## Hf0.5Zr0.5O2:Cr (Pca2₁, 6.25% cation-site substitution, 1.56% of O sites vacant for charge balance), stress-free, one quasi-random Hf15Zr15Cr2O63 cell, uniform polarization reversal with oxygen crossing the cation planes, through Pbcm
HSE06 on r2SCAN+rVV10 geometries results
calculated band gap (at the transition state): 3.59 eV

## polar orthorhombic (Pca21) ZrO2 with Mg on 3.12% of the cation sites and compensating vacancies on 1.56% of the O sites, (111) film at -3% biaxial strain, one quasi-random Zr31MgO63 cell
HSE06 on r2SCAN+rVV10 geometries results
remark: not checked against measurements
calculated band gap (counting any defect levels): 5.19 eV

## AlN, layered hexagonal, buckling suppressed by constraint, Gd dopant on 33.3% of cation sites, clamped to the wurtzite phase's (0001) plane at -2% biaxial strain, one quasi-random Al32Gd16N48 cell
r2SCAN results
remark: the same calculation in HSE06 missed its lab check; 4f levels left out
calculated band gap (counting any defect levels): 2.06 eV

## 180° domain boundary on (31-40) in wurtzite AlN, an IDB* with a kink every 3½ cells, whose step moves those kinks, at -3% biaxial strain across the polar axis
HSE06 on r2SCAN+rVV10 geometries results
remark: not checked against measurements; small changes of the gap are unreliable
calculated band gap (of a single domain, on the supercell's k-mesh): 6.07 eV
calculated band gap (with the walls, on the supercell's k-mesh): 6.08 eV
valence band edge relative to a single domain's: -0.03 eV
conduction band edge relative to a single domain's: -0.02 eV

## Mg-doped, O-deficient tetragonal Hf0.5Zr0.5O2 (P42/nmc) with Mg on 3.12% of cation sites and compensating vacancies on 1.56% of O sites, clamped to the polar phase's (001) plane at 0% biaxial strain, in its own lowest orientation, one quasi-random Zr16Hf15MgO63 cell
HSE06 on r2SCAN+rVV10 geometries results
remark: not checked against measurements
calculated band gap (counting any defect levels): 5.71 eV

## ZrO2:Sm (Pca2₁, 6.25% cation-site substitution, 1.56% of O sites vacant for charge balance), stress-free, one quasi-random Zr30Sm2O63 cell
HSE06 results
remark: not checked against measurements; 4f levels left out
calculated band gap (counting any defect levels): 4.88 eV

## layered hexagonal (held flat) Al0.75Sc0.25N with La on 4.17% of the cation sites, stress-free, one quasi-random Al34Sc12La2N48 cell
HSE06 on r2SCAN+rVV10 geometries results
remark: this method missed its lab check
calculated band gap (counting any defect levels): 3.04 eV

## La-doped, O-deficient tetragonal Hf0.5Zr0.5O2 (P42/nmc) with La on 18.8% of cation sites and compensating vacancies on 4.69% of O sites, stress-free, one quasi-random Hf13Zr13La6O61 cell
LDA results
remark: not checked against measurements; the tetragonal cell is distorted, and is tetragonal only on average; nearer to cubic than to tetragonal
calculated band gap (counting any defect levels): 3.50 eV

## titanium-doped HfO2 in the polar Pca2_1 phase, Ti on 25% of cation sites, stress-free, one quasi-random Hf24Ti8O64 cell, uniform polarization reversal with oxygen crossing the cation planes, through Pbcm
HSE06 on r2SCAN+rVV10 geometries results
calculated band gap (at the transition state): 4.30 eV

## wurtzite AlN with Zn on 12.5% of the cation sites and Si on 12.5% of the cation sites, stress-free, one quasi-random Al36Zn6Si6N48 cell
HSE06 on r2SCAN+rVV10 geometries results
remark: this method missed its lab check
calculated band gap (counting any defect levels): 4.08 eV

## HfO2:Mg (Pca2₁, 3.12% cation-site substitution, 1.56% of O sites vacant for charge balance), (111) film at -2% biaxial strain, one quasi-random Hf31MgO63 cell
r2SCAN+rVV10 results
remark: not checked against measurements
calculated band gap (counting any defect levels): 4.21 eV

## rutile TiO2 with 1 La for Ti and 1 P for Ti in 8 formula units, lowest arrangement found, stress-free, space group P1
HSE06 on r2SCAN+rVV10 geometries results
remark: not checked against measurements; the rutile cell is partly reconstructed
calculated band gap: 4.44 eV

## zinc and tantalum co-doped AlN, hexagonal BN-like polymorph with planarity enforced, 16.7% and 8.33% of cation sites respectively, stress-free, one quasi-random Al36Zn8Ta4N48 cell
PBEsol results
remark: the same calculation in HSE06 missed its lab check
calculated band gap (counting any defect levels): 0.64 eV

## (Sc, Ta)-codoped t-HfO2 (P42/nmc) with dopants on 12.5% and 12.5% of cation sites, respectively, stress-free, one quasi-random Hf24Sc4Ta4O64 cell
r2SCAN+rVV10 results
remark: not checked against measurements; the tetragonal cell is distorted, and is tetragonal only on average
calculated band gap (counting any defect levels): 4.28 eV

## anatase TiO2 with 2 In for Ti and 1 O vacancy in 12 formula units, lowest arrangement found, stress-free, space group P1
PBEsol results
remark: not checked against measurements
calculated band gap: 2.73 eV

## Al0.67Sc0.33N in the zinc blende structure with beryllium occupying 8.33% of the cation sites and oxygen 8.33% of the anion sites, stress-free, one quasi-random Al28Sc16Be4N44O4 cell
r2SCAN results
remark: the same calculation in HSE06 missed its lab check
calculated band gap (counting any defect levels): 3.13 eV